DFT results

diamond cubic Si in Fd-3m, interstitial Ta (Taᵢ), charge +1, spin 1, about C3v symmetry, nucleus: Si with 4 Si at 2.33 to 2.46 Å and 1 Ta at 2.44 Å, 2.44 Å from the atom with the most spin | r2SCAN on HSE06 geometries (remark: the ground state is unsure; sensitive to the k-mesh) | Voronoi spin population of the atom: 0.039 electrons